Compound & Symmetry & Method & Magnetic moment [Bohr magnetons per atom] \\
\hline
Cs$_{2}$BiInCl$_{6}$ & C2/m & HSEsol & 0.00 \\
Si & P2/m & r2SCAN & 0.00 \\
Be2BrF3 & P21 & r2SCAN & 0.00 \\
MgNb$_{2}$H$_{6}$ & R$\bar{3}$m & r2SCAN & 0.00 \\
HfNBr & Pmmn & r²SCAN+rVV10 & 0.00 \\
LiMg$_{2}$ReN$_{4}$ & Pmn2$_{1}$ & PBE & 0.00 \\
K$_{2}$Lu$_{5}$Au$_{3}$O$_{10}$ & R$\bar{3}$m & r²SCAN+rVV10 & 0.00 \\
Pt$_{2}$RhTe$_{4}$ & R$\bar{3}$m & r²SCAN+rVV10 & 0.00 \\